HSE06 hybrid DFT run on RhCu2Ga [P4/mmm], +3% uniaxial strain along [110] finished: calculated Eg = 0.0 eV
DFT (PBEsol) run on GeN₄SnZn₂ [No. 82] (remark: without LO-TO splitting) finished: highest optical phonon frequency at Γ = 698 cm⁻¹
PET-OMAD-S (machine-learned potential) run on Mg₂PdSc₂ [No. 139] finished: B0 = 57 GPa
PET-OMat-S (machine-learned potential) run on AlAsTeZn [No. 160] (remark: without LO-TO splitting) finished: highest optical phonon frequency at Γ = 324 cm⁻¹